Calculated properties

Task: estimate the r2SCAN on HSE06 geometries result for interstitial F in InGaZnO4 in P2/m (Ga and Zn ordered in rows, charge 0, spin 1/2, about Cs symmetry, nucleus: Ga with 5 O at 1.94 to 2.11 Å and 1 F at 2.03 Å, 4.26 Å from the atom with the most spin) (remark: the isotropic part lacks core polarization; in a test radical the isotropic part was over 25% off the all-electron value).
Answer: ⁶⁹Ga isotropic hyperfine coupling -9.12 MHz and dipolar hyperfine coupling T(⁶⁹Ga) (A∥ = A_iso + 2T) 0.53 MHz